{"formula": "Cd₂Zn₃S₅", "sg": "C2", "case": "(100) slab, 17.6 Å film", "xc": "vdW-DF3-opt2", "electron affinity (EA) [eV]": 4.85}
{"formula": "RbMgCrF₆", "sg": "P312", "case": "(112̄0) slab, 5.2 Å film", "xc": "r2SCAN+rVV10", "electron affinity (EA) [eV]": 4.23}
{"formula": "InCdBr₃", "sg": "Pnma", "case": "(001) slab, 15.1 Å film", "xc": "DFT-LDA", "electron affinity (EA) [eV]": 3.93}
{"formula": "Ca₂BN₂F", "sg": "Pnma", "case": "(001) slab, 14.9 Å film", "xc": "HISS", "electron affinity (EA) [eV]": 1.56}